Computed values

Ba2YTaO6 (Fm-3m) | GGA-PBE | cell volume per atom: 15.4 Å^3/atom